Within r2SCAN, a substitutional boron impurity at the oxygen site in HfSiO4 (hafnium(IV) silicate) in I4_1/amd, tetragonal is found to have a Q_Bader(B), q = -2 of -2.20 e and a Q_Bader(B), q = -3 of -2.53 e.